DFT results

crystal & space group & case & theory & remark & result \\
\hline
La$_2$AgCu & Pmn2$_1$, No. 31 & (100) surface plane, 9.4 Å film & BLYP & - & density of electronic states g(E) within roughly 0.2 eV on either side of the Fermi level 1.145 states/eV per atom \\
Hf$_2$FeIn & P4/mmm, No. 123 & - & LDA & - & density of electronic states g(E) within roughly 0.2 eV on either side of the Fermi level 1.021 states/eV per atom \\
SrAu$_2$ZnSn & I$\bar{4}$m2, No. 119 & (100) surface plane, 11.0 Å film & HSE06 & - & density of electronic states g(E) within roughly 0.2 eV on either side of the Fermi level 0.370 states/eV per atom \\
Sr$_2$P & R$\bar{3}$m, No. 166 & (10$\bar{1}$1) surface plane, 11.2 Å film & PBEsol & - & density of electronic states g(E) within roughly 0.2 eV on either side of the Fermi level 0.542 states/eV per atom \\
CoTi2S4 & C2/m & (001) surface, 15.3 Å film & PBEsol & - & density of electronic states g(E) within roughly 0.2 eV on either side of the Fermi level 0.549 states/eV per atom \\
Zr$_2$TiGa$_2$ & P4/mbm, No. 127 & - & r2SCAN+D3(BJ)-ATM & - & density of electronic states g(E) within roughly 0.2 eV on either side of the Fermi level 0.452 states/eV per atom; spin polarisation in the vicinity of the Fermi level 19.65 %; highest spin moment of any atom 1.226 μ_B \\
MgPd$_2$As & - & slab model of the (001) surface, about 8 Å thick (on the ordered crystal's own axes) & v2-sregTM & - & density of electronic states g(E) within roughly 0.2 eV on either side of the Fermi level 0.466 states/eV per atom \\
TiNb2Cu & P4mm & (110) surface, 6.9 Å film & PBEsol & - & density of electronic states g(E) within roughly 0.2 eV on either side of the Fermi level 1.080 states/eV per atom \\
Y$_6$C$_2$NTe$_3$ & - & slab model of the (010) surface, about 11 Å thick ({11-20} on the underlying hexagonal axes) & mBEEF & - & density of electronic states g(E) within roughly 0.2 eV on either side of the Fermi level 0.398 states/eV per atom \\
Ru$_3$Pt$_2$Ni & P3m1, No. 156 & (11$\bar{2}$0) surface plane, 6.8 Å film & HISS & - & density of electronic states g(E) within roughly 0.2 eV on either side of the Fermi level 0.701 states/eV per atom \\
Ta3W4Mo2 & P-3m1 & (10-10) surface, 7.8 Å film & vdW-DF-C09 & - & density of electronic states g(E) within roughly 0.2 eV on either side of the Fermi level 0.935 states/eV per atom \\
BaPt$_2$CuGa$_4$ & R$\bar{3}$m, No. 166 & - & PBEsol & - & density of electronic states g(E) within roughly 0.2 eV on either side of the Fermi level 0.432 states/eV per atom \\
δ-Al3Ni2 & P-3m1 & (11-20) surface, 6.0 Å film & r²SCAN & doubtful & density of electronic states g(E) within roughly 0.2 eV on either side of the Fermi level 0.476 states/eV per atom \\
Ru3Pt2Ag & Cm & (010) surface, 8.1 Å film & PBEsol & - & density of electronic states g(E) within roughly 0.2 eV on either side of the Fermi level 1.365 states/eV per atom \\
CoPdP & P4/nmm, No. 129 & (100) surface plane, 8.9 Å film & r²SCAN & - & density of electronic states g(E) within roughly 0.2 eV on either side of the Fermi level 0.506 states/eV per atom \\
Ca$_3$Ni$_4$In$_4$ & I$\bar{4}$3m, No. 217 & (001) surface plane, 11.5 Å film & LDA & - & density of electronic states g(E) within roughly 0.2 eV on either side of the Fermi level 0.706 states/eV per atom \\
CeC$_2$ & - & slab model of the (110) surface, about 10 Å thick & r²SCAN & - & density of electronic states g(E) within roughly 0.2 eV on either side of the Fermi level 1.675 states/eV per atom \\
Mg$_3$Y$_3$Au$_2$Cu & P$\bar{6}$2m, No. 189 & - & SCAN+rVV10 & - & density of electronic states g(E) within roughly 0.2 eV on either side of the Fermi level 0.742 states/eV per atom \\
WPd$_3$Cu$_2$ & P4/mmm, No. 123 & (110) surface plane, 5.9 Å film & r²SCAN & - & density of electronic states g(E) within roughly 0.2 eV on either side of the Fermi level 0.539 states/eV per atom \\
In$_2$AlSb$_3$ & Pmmn, No. 59 & (010) surface plane, 11.7 Å film & HSE06 & doubtful & density of electronic states g(E) within roughly 0.2 eV on either side of the Fermi level 0.274 states/eV per atom \\
Sc4O5 & I4/m & - & PBEsol & - & density of electronic states g(E) within roughly 0.2 eV on either side of the Fermi level 0.303 states/eV per atom; Voigt–Reuss–Hill shear modulus 104.1 GPa; Young's modulus (Voigt–Reuss–Hill average) 259.6 GPa; elastic modulus C$_{11}$ 324.3 GPa; elastic modulus C$_{12}$ 82.74 GPa; elastic modulus C$_{13}$ 88.63 GPa \\
TaNbSn & I4mm & - & LDA & - & density of electronic states g(E) within roughly 0.2 eV on either side of the Fermi level 0.483 states/eV per atom; mean Fermi speed 4.461 10⁵ m/s \\
SrCaGa2 & - & (010) film, about 8 Å thick (on the ordered crystal's own axes) & TM & - & density of electronic states g(E) within roughly 0.2 eV on either side of the Fermi level 0.629 states/eV per atom \\
Co$_3$Cu & P4/mmm, No. 123 & - & OFR2 & - & density of electronic states g(E) within roughly 0.2 eV on either side of the Fermi level 0.857 states/eV per atom; mean Fermi speed 3.276 10⁵ m/s; spin polarisation in the vicinity of the Fermi level -67.82 %; highest spin moment of any atom 1.714 μ_B \\
TaAu4 & I4/mmm & - & LDA & - & density of electronic states g(E) within roughly 0.2 eV on either side of the Fermi level 0.440 states/eV per atom \\
AuBi$_2$As & - & slab model of the (11$\bar{2}$0) surface, about 10 Å thick (on the ordered crystal's own axes) & HSE06 & doubtful & density of electronic states g(E) within roughly 0.2 eV on either side of the Fermi level 0.339 states/eV per atom \\
MgZrZn$_2$ & Fm$\bar{3}$m, No. 225 & - & GAM & - & density of electronic states g(E) within roughly 0.2 eV on either side of the Fermi level 0.344 states/eV per atom; mean Fermi speed 4.940 10⁵ m/s \\
BaLa$_3$ & R$\bar{3}$m, No. 166 & (11$\bar{2}$0) surface plane, 11.2 Å film & AM05 & - & density of electronic states g(E) within roughly 0.2 eV on either side of the Fermi level 1.717 states/eV per atom \\
FePt4Ni3 & I4/mmm & - & HSE06 & - & density of electronic states g(E) within roughly 0.2 eV on either side of the Fermi level 0.261 states/eV per atom; spin polarisation in the vicinity of the Fermi level -20.86 %; highest spin moment of any atom 3.692 μ_B \\
ZrAuCu & P$\bar{6}$m2, No. 187 & (11$\bar{2}$0) surface plane, 6.7 Å film & r²SCAN & - & density of electronic states g(E) within roughly 0.2 eV on either side of the Fermi level 1.006 states/eV per atom \\
Sr$_2$PdZn & R3m, No. 160 & (11$\bar{2}$0) surface plane, 8.8 Å film & r²SCAN & - & density of electronic states g(E) within roughly 0.2 eV on either side of the Fermi level 0.532 states/eV per atom \\
Y$_2$ScTe$_2$ & P4/mbm, No. 127 & (100) surface plane, 12.0 Å film & r2SCAN+SOC & - & density of electronic states g(E) within roughly 0.2 eV on either side of the Fermi level 1.000 states/eV per atom \\